Calculations on the point defect Sn<sub>Al</sub> (site 2 of 3) in orthorhombic TiNbAl<sub>6</sub> (space group Cmmm, orthorhombic) (x_Sn = 4.17%) with DFT-PBE yield a lattice parameter along the a axis of 5.470 angstrom, a cell length b of 8.668 angstrom, a length of lattice vector c of 5.465 angstrom, a mean distance between the dopant and its 12 nearest neighbours of 2.904 angstrom and a relative change in volume per atom of 1.286 %.
With DFT-PBE, we obtain for the point defect Mn<sub>Mo</sub> in orthorhombic MoSi<sub>2</sub> (space group Fmmm, orthorhombic) (doped at 1 in 9, biaxially strained by +0.75% in the (110) plane) a lattice parameter along the a axis of 4.510 angstrom, a cell length b of 4.582 angstrom, a length of lattice vector c of 7.928 angstrom, a mean distance between the dopant and its 10 nearest neighbours of 2.602 angstrom and a relative change in volume per atom of -0.568 %.
Calculations on the point defect Si<sub>N</sub> (site 2 of 2) in orthorhombic Sc<sub>2</sub>AlN<sub>3</sub> (space group Immm, orthorhombic) (6.67% Si doping, in-plane biaxial strain of -1.5%, (001) orientation (pseudocubic {110})) with DFT-PBEsol yield a lattice parameter along the a axis of 3.015 angstrom, a cell length b of 4.353 angstrom, a length of lattice vector c of 9.473 angstrom, a mean distance between the dopant and its 6 nearest neighbours of 2.368 angstrom and a relative change in volume per atom of 2.714 %.
Calculations on the point defect Br<sub>Te</sub> in orthorhombic LaTeCl (space group Pnma, orthorhombic) (x_Br = 25%) with DFT-r2SCAN yield a lattice parameter along the a axis of 8.058 angstrom, a cell length b of 4.457 angstrom, a length of lattice vector c of 9.437 angstrom, a mean distance between the dopant and its 13 nearest neighbours of 3.581 angstrom and a relative change in volume per atom of -1.433 %.